Simulation summary

- ZrIrSi [Pnma], (100) surface, t_film = 9.8 Å: HISS+SOC (remark: doubtful: it includes the strain energy of another functional's geometry) surface energy 2.7 J/m2
- La5CS4 [I4/m]: PBEsol C33 211.0 GPa, C44 31.44 GPa, ν (Hill average) 0.272, isotropic aggregate V_P 5.143 km/s, polycrystalline transverse sound velocity 2.877 km/s, θ_D from elastic constants 331.5 K
- V2Si2O7 [C2/m]: r²SCAN lattice parameter along the a axis 6.277 angstrom, unit-cell edge length b 8.331 angstrom, lattice parameter c 4.610 angstrom
- La3W2N6 [I4/mmm]: HSE06 (remark: doubtful: it includes the strain energy of another functional's geometry) heat of formation -1.1 eV/atom
- V3Al [Fm-3m], point defect Va_V× (next to 8 V), supercell size: 32 atoms, chemical potential limit: V-rich: MACE-MPA-0 (machine-learned potential) formation energy 1.9 eV
- CdIrSn2 [Cmcm]: PBEsol electronic density of states near the Fermi level (within about 0.4 eV) 0.331 states/eV per atom
- Hf2TiPd2Ni2Sb4 [P1], point defect Ag_Ni (site 1 of 2), 1 of 6 replaced: PET-OMat-S (machine-learned potential) substitution energy E_sub 1.4 eV
- Ti4IrAu [P4/mmm]: HSEsol electronic density of states near the Fermi level (within about 0.2 eV) 0.328 states/eV per atom